First-principles data

When the gas-phase dissociation Ru(dmbd)(CO)2⁺ → Ru(dmbd)(CO) + CO⁺ (dmbd: 2,3-dimethylbutadiene) is calculated with ωB97M-V//ωB97X-D3(BJ) (remark: not checked against measurements), the 0 K dissociation energy is 9.25 eV.
We ran ωB97M-V//ωB97X-D3(BJ) on H⁻ formation from gas-phase MoH5⁻ by neutral loss of MoH4 (remark: not checked against measurements) and found that its 0 K dissociation energy is 2.91 eV.
When the gas-phase dissociation SiH2(iBu)⁻ → SiH(iBu) + H⁻ is calculated with ωB97M-V//ωB97X-D3(BJ) (remark: not checked against measurements), the 0 K dissociation energy is 3.29 eV.
We ran ωB97M-V//ωB97X-D3(BJ) on the fragmentation of gaseous SiN⁺ to Si⁺ and neutral N (parent molecule: silicon mononitride) (remark: not checked against measurements) and found that its 0 K dissociation energy is 2.73 eV.
We ran ωB97M-V//ωB97X-D3(BJ) on the gas-phase dissociation c-Si6H12⁻ → H11Si6⁻ (SMILES [SiH]1[SiH2][SiH2][SiH2][SiH2][SiH2]1) + H (parent molecule: cyclohexasilane) (remark: not checked against measurements) and found that its 0 K dissociation energy is 1.32 eV.
We ran ωB97M-V//ωB97X-D3(BJ) on the gas-phase dissociation RuCp(allyl)⁻ → RuCp + allyl⁻ (remark: not checked against measurements) and found that its 0 K dissociation energy is 3.94 eV.
We ran ωB97M-V//ωB97X-D3(BJ) on the gas-phase dissociation CF3SH⁻ (in loosely held pieces) → CF2SH + F⁻ (parent molecule: trifluoromethanethiol) (remark: not checked against measurements) and found that its 0 K dissociation energy is 2.64 eV.
We ran ωB97M-V//ωB97X-D3(BJ) on the gas-phase dissociation GaMe(NiPr2)⁻ → GaMe + NiPr2⁻ (remark: not checked against measurements) and found that its 0 K dissociation energy is 1.96 eV.
When the gas-phase dissociation InMe(nBu)⁺ → InMe + nBu⁺ (rearranged) is calculated with ωB97M-V//ωB97X-D3(BJ) (remark: not checked against measurements), the 0 K dissociation energy is 2.37 eV.
When the gas-phase dissociation AcOtBu⁻ (in loosely held pieces) → CH3C(O)OC(CH3)2⁻ + CH3 (parent molecule: tert-butyl acetate) is calculated with ωB97M-V//ωB97X-D3(BJ) (remark: not checked against measurements; the ion is at best metastable), the 0 K dissociation energy is 2.99 eV.
We ran ωB97M-V//ωB97X-D3(BJ) on the gas-phase dissociation Ru(allyl)2(cod)⁻ (rearranged) → Ru(allyl)(cod) + allyl⁻ (cod: 1,5-cyclooctadiene) (remark: not checked against measurements; the ion is at best metastable) and found that its 0 K dissociation energy is 1.93 eV.
When I⁻ formation from gas-phase GeClI2⁻ by neutral loss of GeClI is calculated with ωB97M-V//ωB97X-D3(BJ) (remark: not checked against measurements), the 0 K dissociation energy is 1.73 eV.
We ran ωB97M-V//ωB97X-D3(BJ) on the reaction COI2⁺(g) → CI2(g) + O⁺(g) (remark: not checked against measurements; unsure, as CCSD(T) disagrees) and found that its 0 K dissociation energy is 11.61 eV.
When the Sb⁻ + I dissociation channel of gas-phase SbI⁻ is calculated with ωB97M-V//ωB97X-D3(BJ) (remark: not checked against measurements), the 0 K dissociation energy is 2.65 eV.
When the gas-phase dissociation InMe(NHMe)⁺ → InMe⁺ + NHMe is calculated with ωB97M-V//ωB97X-D3(BJ) (remark: not checked against measurements), the 0 K dissociation energy is 2.57 eV.
We ran ωB97M-V//ωB97X-D3(BJ) on the gas-phase dissociation MoO2(Me-amd)2⁻ (rearranged) → MoO2(Me-amd) + Me-amd⁻ (Me-amd: N,N'-dimethylacetamidinato) (remark: not checked against measurements) and found that its 0 K dissociation energy is 2.03 eV.
We ran ωB97M-V//ωB97X-D3(BJ) on the gas-phase dissociation NH2OH⁻ (in loosely held pieces) → HONH + H⁻ (parent molecule: hydroxylamine) (remark: not checked against measurements; the ion is at best metastable) and found that its 0 K dissociation energy is 2.63 eV.
We ran ωB97M-V//ωB97X-D3(BJ) on the gas-phase dissociation ReO2(OMe)⁺ → ReO(OMe) + O⁺ (remark: not checked against measurements) and found that its 0 K dissociation energy is 11.38 eV.
We ran ωB97M-V//ωB97X-D3(BJ) on InH2(OH2)⁻(g, loosely bound complex) → InH(OH2)(g) + H⁻(g) (remark: not checked against measurements) and found that its 0 K dissociation energy is 2.29 eV.
When the gas-phase dissociation ZrCl4(thf)⁺ → ZrCl4⁺ + THF (thf: tetrahydrofuran) is calculated with ωB97M-V//ωB97X-D3(BJ) (remark: not checked against measurements), the 0 K dissociation energy is 2.62 eV.
When the gas-phase dissociation SnMe3(NH2)⁻ → SnMe3⁻ + NH2 is calculated with ωB97M-V//ωB97X-D3(BJ) (remark: not checked against measurements; the ion is at best metastable), the 0 K dissociation energy is 1.14 eV.
We ran ωB97M-V//ωB97X-D3(BJ) on the gas-phase dissociation RuCpEt(CO)⁻ (rearranged) → RuCpEt⁻ + CO (remark: not checked against measurements; far from the other functionals) and found that its 0 K dissociation energy is 2.33 eV.
We ran ωB97M-V//ωB97X-D3(BJ) on the gas-phase dissociation SiFI⁻ → SiI⁻ + F (remark: not checked against measurements) and found that its 0 K dissociation energy is 5.88 eV.
We ran ωB97M-V//ωB97X-D3(BJ) on the gas-phase dissociation SiMe2Br⁺ → SiMeBr + CH3⁺ (remark: not checked against measurements) and found that its 0 K dissociation energy is 5.46 eV.
We ran ωB97M-V//ωB97X-D3(BJ) on the gas-phase dissociation TiCl(OMe)⁺ → TiCl + OCH3⁺ (rearranged) (remark: not checked against measurements) and found that its 0 K dissociation energy is 4.77 eV.
We ran ωB97M-V//ωB97X-D3(BJ) on removal of one neutral chlorine atom from gaseous InCl2(OCH2CF3)⁻ to leave InCl(OCH2CF3)⁻ (remark: not checked against measurements) and found that its 0 K dissociation energy is 2.77 eV.
We ran ωB97M-V//ωB97X-D3(BJ) on removal of one neutral iodine atom from gaseous CFBr2I⁻ to leave CFBr2⁻ (remark: not checked against measurements) and found that its 0 K dissociation energy is 1.16 eV.
When CHF2OCH3⁻(g, loosely bound complex) → CH3OCHF(g) + F⁻(g) (parent molecule: difluoromethyl methyl ether) is calculated with ωB97M-V//ωB97X-D3(BJ) (remark: not checked against measurements; the ion is at best metastable), the 0 K dissociation energy is 1.94 eV.
We ran ωB97M-V//ωB97X-D3(BJ) on the gas-phase dissociation HfCp2(OH)⁺ → HfCp2⁺ + OH (remark: not checked against measurements) and found that its 0 K dissociation energy is 5.33 eV.
When the unimolecular decomposition of isolated CdBr⁺ to Cd and Br⁺ is calculated with ωB97M-V//ωB97X-D3(BJ) (remark: not checked against measurements), the 0 K dissociation energy is 4.85 eV.
When I loss from AsO2I⁺ to give AsO2⁺ in the gas phase is calculated with ωB97M-V//ωB97X-D3(BJ) (remark: not checked against measurements), the 0 K dissociation energy is 1.05 eV.
When the gas-phase dissociation WCpH2⁻ → WH2⁻ + Cp is calculated with ωB97M-V//ωB97X-D3(BJ) (remark: not checked against measurements), the 0 K dissociation energy is 4.41 eV.